{"formula": "a-InGaZnO₄ (cooling rate 3 K/ps)", "case": "nearest metal to an H on metal at an O vacancy holding one H (charge -1; with two electrons trapped on metals)", "xc": "HSE06 ΔSCF on r²SCAN geometries", "remark": "not checked against measurements; a learned potential made the glass; without the cell's charged background, about 0.2 eV higher per unit of positive charge; most sites may ionize in a larger cell; some sites include a lasting rearrangement of the glass; most sites are probably less stable than at charge +1", "mean shift in Ga 2p core-electron binding energy (ΔCEBE) across 7 sites where the atom is gallium, measured from that element's average in the defect-free film [eV]": -0.20, "lowest Ga 2p binding energy shift among 7 Ga sites with respect to the Ga average in the defect-free film [eV]": -0.69, "highest Ga 2p core-level shift among 7 Ga sites, relative to the mean Ga 2p binding energy of the defect-free film [eV]": 0.18}
{"formula": "amorphous ternary oxide containing indium and gallium in a mole ratio of 1 to 2", "case": "Ga atom (neighbours O at 1.81, 1.82, 1.84 and 1.92 Å; nearest metal Ga at 2.91 Å; 2.51 Å from the defect) at interstitial H (charge +1; as a hydroxyl; nearest metals Ga at 2.5 Å, In at 2.6 Å, Ga at 2.7 Å, Ga at 2.8 Å and In at 3.2 Å)", "xc": "r²SCAN ΔSCF", "remark": "not checked against measurements; a learned potential made the glass; without the cell's charged background, about 0.2 eV higher per unit of positive charge", "Ga 2p core-level binding energy shift relative to the Ga average in the defect-free film [eV]": 0.35}
{"formula": "amorphous ternary oxide containing gallium and zinc in a mole ratio of 2 to 1", "case": "Ga atom (neighbours O at 1.82, 1.83 and 1.94 Å; H at 1.60 Å; nearest metal Zn at 2.79 Å; 1.6 Å from the defect) at an O vacancy holding two H (charge 0; as two H on metals; the missing O was bonded to 2 Ga and 2 Zn; nearest metals Ga at 2.2 Å, Ga at 2.4 Å, Zn at 2.5 Å, Zn at 2.6 Å and Ga at 3.6 Å)", "xc": "LAK ΔSCF on r²SCAN geometries", "remark": "not checked against measurements; a learned potential made the glass", "Ga 2p core-level binding energy shift relative to the Ga average in the defect-free film [eV]": -0.02}
{"formula": "non-crystalline In–Ga–Zn oxide with [In]:[Ga]:[Zn] = 1:2:1", "case": "Ga atom (neighbours O at 1.97, 1.99, 2.00 and 2.00 Å; H at 1.57 Å; nearest metal Ga at 2.99 Å; 1.57 Å from the defect) at interstitial H (charge -1; as H on metal; nearest metals Ga at 1.6 Å, Ga at 2.7 Å, Ga at 2.9 Å, Zn at 3.2 Å and Zn at 3.4 Å)", "xc": "HSE06 ΔSCF on r²SCAN geometries", "remark": "not checked against measurements; a learned potential made the glass; usually not the lowest form at this charge; without the cell's charged background, about 0.2 eV higher per unit of positive charge", "Ga 2p core-level binding energy shift relative to the Ga average in the defect-free film [eV]": -0.08}